With revTPSS, we obtain for AlCrSe₃ (space group P2₁/m, #11) a net moment of 0.60 μB/atom.
Calculations on CuY₂S₂Te₂O₁₄ (space group P1̄, #2) with B3LYP yield a net moment of 0.05 μB/atom.
With LDA+U, we obtain for a (110)-oriented surface of FeYF₆ (space group Fm3̄m, #225) (8.7 Å thick layer) a net moment of 0.61 μB/atom.
With LDA, we obtain for a (100)-oriented surface of RhFeSrAs₂ (space group I4̄m2, #119) (7.9 Å thick layer) a net moment of 0.26 μB/atom.
With MS-PBEl, we obtain for a (110)-oriented surface of Pt₂FeW (space group P4/mmm, #123) (7.7 Å thick layer) a net moment of 0.84 μB/atom.
Calculations on the (010) surface of BiMnSe3 (space group P21/m) (3.6 Å film) with r2SCAN yield a net moment of 0.80 μB/atom.
With r2SCAN, we obtain for IrCo₃Rh₄Mn₄Si₄ (space group P4̄3m, #215) a net moment of 1.25 μB/atom.
With PBEsol, we obtain for a (101̄0)-oriented surface of CrTaGe (space group P6̄2m, #189) (5.8 Å thick layer) a net moment of 0.46 μB/atom.